## promethium platinum phosphide (Pm$_{2}$Pt$_{4}$P$_{3}$) (I$\bar{4}$m2)
r2SCAN, with a core hole results
average Pt 4f7/2 binding energy (core-hole method): 72.25 eV
site-to-site spread in Pt 4f7/2 binding energy (max − min): 0.16 eV

## thorium platinum phosphide (ThPtP) (P$\bar{6}$m2), element: Pt
r2SCAN, with a core hole results
average Pt 4f7/2 binding energy (core-hole method): 72.61 eV
site-to-site spread in Pt 4f7/2 binding energy (max − min): 0.00 eV